Simulation summary

* MgCp2 adsorbed on dried amorphous SiO2, with strained, exposed Si and 1.4 free OH per nm², coverage 0.69 per nm², reacted: split into MgC5H5 (on O) and C5H5 (on Si), 5 Mg-C bonds opened: HSE06-D3//r²SCAN+rVV10 (remark: the same calculation in r2SCAN+rVV10 missed its lab check; one small patch, and a learned potential made the glass; the surface is metastable, as it has a lower form; other products may be lower) energy of reactive adsorption from the gas phase, negative for exothermic adsorption -2.65 eV